an O vacancy near the interface of SiO2 on relaxed Si0.25Ge0.75(001), 1.5 Å into the amorphous SiO2 from interface 1, at a site bonded to 2 Si, Fermi level at the VBM of Si0.25Ge0.75, against O2 molecules; HISS (remark: one site in one model; not converged with the cell's size; not checked against measurements); formation energy (charge +2): 7.16 eV
H* on Mo(321) with 14.4 pre-adsorbed NH* per nm², lateral cell area: 1.11 nm²; rev-vdW-DF2 (remark: this method missed its lab check on clean surfaces; the search may have missed a lower arrangement of the layer); formation energy (against H2(g)): -0.77 eV; change in adsorption energy from the clean surface (positive if weaker): -0.01 eV